First-principles data

fluorinated ($\bar{1}$11) facet of m-HfO$_{2}$ carrying 18.3 F per square nanometre, reaction Hf* + F* + Ga(NMe2)3(g) → Hf(NMe2)* + GaF(NMe2)2(g) at a top Hf atom (originally bonded to 6 F; already out on the surface, 6.3 Å from its lattice site), 1.31 nm² cell of a rebuilt version of the surface; RPBE//r²SCAN+rVV10 (remark: not checked against measurements; includes a rearrangement of the surface; the surface has many rebuilt forms, and lower ones may exist; the surface is metastable, as it has a lower form); reaction energy ΔE for taking up the ligand: 0.89 eV
amorphous SiO$_{2}$ at a free-OH density of 1.4 nm⁻², reaction Si(acnac)2* + Hacnac(g) → Si(acnac)3* + H* (on O) (acnac = 4-iminopent-2-en-2-olate) at a top Si atom (originally bonded to 4 O), 1.45 nm² surface cell; RPBE//r²SCAN+rVV10 (remark: not checked against measurements; a state is an ion pair, not a neutral adsorbed molecule; a state may be metastable; another Si also takes a fifth neighbour, which the equation doesn't show; crowded by its periodic images; one patch of a glass that a learned potential made; the site is in a strained three-membered ring; the surface is metastable, as it has a lower form); reaction energy ΔE for taking up the ligand: -0.51 eV
(110) CuCl, reaction Cu* + Cl* + CH3OH(g) → Cu(OCH3)* + HCl(g) at a top Cu atom (originally bonded to 3 Cl), 1.60 nm² surface cell; ωB97M-V//r²SCAN+rVV10 (remark: not checked against measurements; the whole slab distorted, so it may not be the real surface); reaction energy ΔE for taking up the ligand: 1.04 eV
($\bar{1}$11) HfF$_{4}$, reaction Hf(acac)2* + F* + Sn(acac)2(g) → Hf(acac)3* + SnF(acac)(g) at a top Hf atom (originally bonded to 6 F), 1.78 nm² surface cell; HSE06-D3(BJ)//r²SCAN+rVV10 (remark: not checked against measurements; a state may be metastable); reaction energy ΔE for taking up the ligand: 0.35 eV
(010) surface of YF$_{3}$ with one extra YF$_{3}$ unit, reaction Y* + F* + Hacac(g) → Y(acac)* + HF(g) at the added Y atom (originally bonded to 6 F), 1.66 nm² surface cell; rev-vdW-DF2//r²SCAN+rVV10 (remark: not checked against measurements); reaction energy ΔE for taking up the ligand: -0.33 eV
(01$\bar{1}$2) InF$_{3}$, reaction In(acnac)* + F* + Hacnac(g) → In(acnac)2* + HF(g) (acnac = 4-iminopent-2-en-2-olate) at a top In atom (originally bonded to 6 F), 1.17 nm² surface cell; ωB97M-V//r²SCAN+rVV10 (remark: not checked against measurements; a state may be metastable; crowded by its periodic images); reaction energy ΔE for taking up the ligand: -0.16 eV
bare rutile TiO2(110), reaction Ti* + iPrOH(g) → Ti(OiPr)* + H* (on O) at a top Ti atom (originally bonded to 5 O), 1.15 nm² cell; rev-vdW-DF2//r²SCAN+rVV10 (remark: not checked against measurements; sensitive to the slab's thickness); reaction energy ΔE for taking up the ligand: -1.47 eV
α-PdCl2(110), reaction Pd* + CH3CN(g) → Pd(CH3CN)* at a top Pd atom (originally bonded to 4 Cl), 1.55 nm² cell; rev-vdW-DF2//r²SCAN+rVV10 (remark: not checked against measurements; a state may be metastable); reaction energy ΔE for taking up the ligand: -0.12 eV
fluorinated alpha-Al$_{2}$O$_{3}$(0001), 10.2 F/nm², reaction Al(acac)* + F* + Sn(acac)2(g) → Al(acac)2* + SnF(acac)(g) at a top Al atom (originally bonded to 3 F and 3 O), 1.37 nm² cell of a rebuilt version of the surface; HSE06-D3(BJ)//r²SCAN+rVV10 (remark: not checked against measurements; crowded by its periodic images; the surface has many rebuilt forms, and lower ones may exist); reaction energy ΔE for taking up the ligand: -0.77 eV
fluorinated bixbyite Y$_{2}$O$_{3}$(111), F areal density 3.1 × 10¹⁴ cm⁻², reaction Y(HCOO)2* + F* + HCOOH(g) → Y(HCOO)3* + HF(g) at a top Y atom (originally bonded to 3 O and 3 F), 1.94 nm² surface cell; r²SCAN+rVV10 (remark: not checked against measurements; a state may be metastable); reaction energy ΔE for taking up the ligand: 0.14 eV
(10$\bar{1}$4) MnCl$_{2}$, reaction Mn(SCH3)* + Cl* + CH3SH(g) → Mn(SCH3)2* + HCl(g) at a top Mn atom (originally bonded to 5 Cl), 1.58 nm² surface cell; r²SCAN+rVV10 (remark: not checked against measurements); reaction energy ΔE for taking up the ligand: 0.42 eV
CrF$_{3}$(01$\bar{1}$2), fivefold site, reaction Cr* + F* + Al(CH3)3(g) → Cr(CH3)* + AlF(CH3)2(g) at a top Cr atom (originally bonded to 5 F), 1.27 nm² surface cell; rev-vdW-DF2//r²SCAN+rVV10 (remark: not checked against measurements; its electronic state is in doubt); reaction energy ΔE for taking up the ligand: -0.27 eV
non-crystalline ZrF$_{4}$, reaction Zr* + TMEDA(g) → Zr(TMEDA)* (TMEDA = tetramethylethylenediamine) at a top Zr atom (originally bonded to 6 F), 1.39 nm² surface cell; r²SCAN+rVV10 (remark: not checked against measurements; one site of one small amorphous model); reaction energy ΔE for taking up the ligand: -2.66 eV
amorphous HfOF2, reaction Hf(NH3)* + NH3(g) → Hf(NH3)2* at a top Hf atom (originally bonded to 6 F), 1.39 nm² cell; r²SCAN+rVV10 (remark: not checked against measurements; a state may be metastable; one site of one small amorphous model); reaction energy ΔE for taking up the ligand: -1.49 eV
6-fold site of α-AlF$_{3}$(01$\bar{1}$2), reaction AlBr* + F* + HBr(g) → AlBr2* + HF(g) at a top Al atom (originally bonded to 6 F), 1.92 nm² surface cell; HSE06-D3(BJ)//r²SCAN+rVV10 (remark: not checked against measurements; a state may be metastable); reaction energy ΔE for taking up the ligand: 0.76 eV
fluorinated rutile SnO2(110), with 9.3 F per nm², reaction Sn(CF3COO)3* + F* + CF3COOH(g) → Sn(CF3COO)4* + HF(g) at a top Sn atom (originally bonded to 5 O and 1 F), 1.29 nm² cell; HSE06-D3(BJ)//r²SCAN+rVV10 (remark: not checked against measurements; a state may be metastable; sensitive to the slab's thickness); reaction energy ΔE for taking up the ligand: 1.30 eV